Calculated properties

According to RPBE, N at the coincidence interface of W(001) with TiN(001) (one solute atom per 0.80 nm², matched at 8:9 surface cells, rotated by 45°, TiN strained by -0.2% and -0.2%) (remark: not checked against measurements; an idealized interface, with no sites tried inside the TiN) has a segregation energy at the most stable site, relative to an interstitial site in bulk W (negative = favorable segregation) of -3.15 eV.